Simulation summary

CaSn4Te5 (I4/mmm)
functional: HSE06 + spin-orbit coupling
intrinsic a-axis thermopower at room temperature: 152 μV/K
intrinsic a-axis thermopower at 600 K: 125 μV/K
intrinsic a-axis thermopower at 900 K: 106 μV/K
intrinsic Seebeck coefficient along the c axis at room temperature: 190 μV/K
intrinsic Seebeck coefficient along the c axis at 600 K: 70 μV/K
intrinsic Seebeck coefficient along the c axis at 900 K: 39 μV/K

Ag3PO4 (P-43n)
functional: r2SCAN + spin-orbit coupling
remark: The undoped crystal's own electrons and holes change the coefficient by 10 μV/K or more up to 10¹⁸ per cm³ at 600 K and up to 10²⁰ at 900 K, and the second set's often at heavier doping and lower temperature too. Those values, of which some even have their sign reversed, hang on the gap, and on giving electrons and holes the same relaxation time. r2SCAN usually makes a gap too narrow. HSE06 gives these bands a gap of 1.76 eV
S_undoped(300 K): -580 μV/K
S_undoped(600 K): -307 μV/K
S_undoped(900 K): -232 μV/K